DFT results

formula & space group & system & theory & remark & result \\
\hline
hexagonal La2O3 & P-3m1 & Ge on La's site, charge -3, atom: Ge with 2 O at 2.00 to 2.09 Å and 2 La at 3.15 to 3.24 Å, part of the defect & PBEsol ΔSCF on r²SCAN geometries & such values missed their lab check & Ge 2p core-level shift with respect to Ge_La in the +1 charge state -2.59 eV \\
GeO2 on Ge(001) & - & Ge atom (bonded to 1 O at 1.80 Å and 3 Ge at 2.42 to 2.44 Å; 1.7 Å into the Ge from the interface) in a stack & r²SCAN ΔSCF on HSE06 geometries & atoms' shifts narrowly missed their lab check; one small model of the interface & Ge 2p binding energy shift relative to the average inside the Ge layer 0.49 eV \\